| Crystal | Functional | Remark | Energy barrier of the proposed pathway from the adsorbed reactant [eV] |
|---|---|---|---|
| CHC(O)O* → CHCO* + O* on Ir(100) | r2SCAN+rVV10//rev-vdW-DF2 | the same calculation in rev-vdW-DF2 missed its lab check; no saddle was found on the path | 0.62 |